DFT-HSE06 predicts that N adsorbed on free-standing single-layer 2H-MoS2 (remark: the same atoms are lower as another defect; such sites, shapes and spins missed their lab check) has a N atom height h relative to the outer atomic plane of the sheet at charge 0 of 1.49 Å, a Q_B(N) at q = 0 of -1.04 e, a total magnetic moment (spin only) in charge state -1 of 0.0 Bohr magnetons, a nearest-neighbor N–S distance in charge state -1 of 1.47 Å, a N atom height h relative to the outer atomic plane of the sheet at charge -1 of 1.49 Å and a Q_B(N) at q = -1 of -1.36 e.